Calculated properties

formula; symmetry; case; theory; work of adhesion to Ru(0001) from a machine-learning potential (structure relaxed with the potential, not with DFT) [J m⁻²]; wetting ratio with Ru(0001) from a machine-learned potential (structure relaxed with that potential, not with DFT); interface energy with Ru(0001) from a machine-learned potential (structure relaxed with that potential, not DFT) [J m⁻²]
TiIrGe; Pnma; partner: Ru(0001), face: (1 0 0); a learned potential, on a structure that it relaxed and DFT didn't; 3.83; 0.588; 1.75